ordered Mn2Ga0.5Al0.5P2 in C2/m, #12; DFT (PBE); mean distance from the P site to its 2 nearest neighbours 2.316 Å
HgZnGaP2 in P2/m, #10; DFT (PBE); mean distance from the P site to its 2 nearest neighbours 2.370 Å